DFT results

rev-vdW-DF2 gives the reaction TiCpCl3* → TiCl3* + (Cp)* on Si-terminated C54-TiSi2(111) precovered with 8.8 Si per nm² (1.36 nm² cell) a titanium-carbon distance in the activated complex (bond being broken) of 2.35 Å, a rigid-slab imaginary frequency at the first-order saddle point, given as a positive number of 38 cm^-1, a Q_ads^TS (Bader, net) of -0.57 e and a zero-point energy correction to the forward activation energy of -0.08 eV.